DFT results

PBEsol predicts that Sr₆TaO₈ (Fm3̄m, No. 225) ((001)-plane biaxial strain: -3%, cell clamped out of plane) has a density of states within about 0.4 eV of the Fermi level of 0.292 states/eV per atom, an energy relative to the unstrained cell of 20.85 meV/atom and a mean in-plane stress, positive in tension of -6.996 GPa.
r2SCAN gives magnesium manganese(III) oxide (MgMn₂O₄) (R3m, No. 160) (remark: not the ground state) an energy of formation of -2.37 eV per atom.
MACE-MPA-0 (machine-learned potential) gives Ta8Ru3Cd (P4/mmm) (remark: without LO-TO splitting) a top optical phonon of 180 cm⁻¹.
r2SCAN predicts that La₂Mo₂C₃ (C2/m, No. 12) (-1.5% (100) biaxial strain) has a lattice constant a of 12.56 Å, a lattice constant b of 3.430 Å, a lattice constant c of 5.916 Å, a density of 7.380 g/cm³, a mean distance to the nearest neighbour of 2.214 Å and a shortest distance from La to its first shell of neighbours of 2.572 Å.
HSE06 predicts that Ru₄Co₂PdNi (Amm2, No. 38) has a net moment of 1.17 μB per atom.
HSE12s gives Hf4TiMo (Amm2) (at 2 GPa) a volume of 20.3 Å³ per atom.
mBEEF predicts that Hf₂Ni₄ZnGa (P3̄m1, No. 164) (-0.8% strain applied along the [11̄00] axis) has a density of states within about 0.2 eV of the Fermi level of 0.609 states/eV per atom.
PBEsol gives TaCr₂Mo₈ (C2/m, No. 12) (remark: without LO-TO splitting) a top optical phonon of 267 cm⁻¹.
LDA gives a sheet of W2S2SeTe (remark: doubtful) an electron affinity of 4.00 eV.
HSE06+D3(BJ) gives Sn₄S₄Se₃Te (P3m1, No. 156) a computed band gap of 0.00 eV.
HSE06 gives VAu₃ (P6₃/mmc, No. 194) (remark: not the ground state) an energy of formation of -0.11 eV per atom.
LDA gives CdAlPS (R3m, No. 160) a hole mass (harmonic mean over directions) of 0.330 m_e.